DFT results

Sr2CaIn2As4 (C2/m, #12) was studied in HSE06 hybrid DFT (remark: doubtful: the cell and its end members may not have kept one structure), where its Sr3In2As4–Ca3In2As4 mixing energy (C2/m endmembers as reference) equals -2.796 meV per atom.